Formula & Space group & Case & Theory & Remark & Result \\
\hline
CuPt-type In0.5Ga0.5P(11-20) & - & 6.0 Å thick & GGA-PBEsol & - & average nearest-neighbor distance ⟨dNN⟩ 2.316 Å; film thickness (nucleus to nucleus) 4.580 Å; smallest interatomic separation 2.168 Å \\
Ba2SrTi3O9 & Pm & - & MACE-MPA-0 (machine-learned potential) & - & formation enthalpy -3.25 eV per atom \\
fct CoPt(110) & - & 9.4 Å thick & GGA-PBE & - & work function Φ 5.08 eV \\
face-centered cubic silver(001) & - & 10.1 Å thick & GGA-PBEsol & - & average nearest-neighbor distance ⟨dNN⟩ 2.842 Å; film thickness (nucleus to nucleus) 8.024 Å; smallest interatomic separation 2.836 Å \\
magnesium silver antimonide & I-4m2, No. 119 & Ag_Mg^{×}, +1.2% biaxial strain in the (001) plane, 24-atom supercell & GGA-PBEsol & - & mean outward relaxation of the nearest neighbours around the defect 0.006 Å; largest displacement of a host atom 0.051 Å \\
SnPb5C2Ge4 & C2, No. 5 & - & PBEsol+D3 & doubtful: it includes the strain energy of another functional's geometry & energy relative to the composition-weighted average of Sn3CGe2 and Pb3CGe2 in their I-4m2 forms -1.683 meV atom⁻¹ \\
SiS2 & P21/c & sheet, 2 layers & PBE+D3 & - & CBM depth below vacuum 3.10 eV \\
Zr2NbN3(10-10) & P-3m1, No. 164 & 8.4 Å thick & GGA-PBEsol & - & work function Φ 3.24 eV \\
Co3Ge2 & P-6m2 & (11-20) surface, 3.9 Å film & GGA-PBE & - & DOS near EF (about ±0.2 eV) 1.264 states/eV per atom; spin polarization around the Fermi energy -52.31 %; largest local magnetic moment (spin contribution) 1.261 μ_B \\
WMo2 & P-3m1 & (10-10) surface, 3.8 Å film & GGA-PBEsol & - & average nearest-neighbor distance ⟨dNN⟩ 2.441 Å; film thickness (nucleus to nucleus) 2.207 Å; smallest interatomic separation 2.327 Å \\
BAlAsBi(11-20) & R3m, No. 160 & 7.9 Å thick & GGA-PBEsol & - & calculated band gap 0.43 eV \\
IrCuAl4 & R-3m, No. 166 & - & GGA-PBE & - & DOS near EF (about ±0.2 eV) 0.343 states/eV per atom; Hill shear modulus 43.82 GPa; aggregate Young's modulus Y (VRH) 116.0 GPa; elastic constant C11 164.2 GPa; elastic constant C12 75.32 GPa; elastic constant C13 81.04 GPa \\
GaAl2NP2 & I-4m2 & (100) surface, 5.5 Å film & HSE06@PBE & - & calculated minimum vertical band gap 1.296 eV \\
orthorhombic germanium selenide & - & ultrathin sheet, 3 layers thick & rev-vdW-DF2 & - & cleaving energy 0.50 J m⁻² \\
ScTe & P63/mmc & - & PW91 & - & DOS near EF (about ±0.4 eV) 0.650 states/eV per atom \\
ordered Ba0.5Sr0.5FI & P21/m, No. 11 & - & GGA-PBEsol & doubtful & directional harmonic mean hole mass ⟨1/mh*⟩⁻¹ 1.074 m0 \\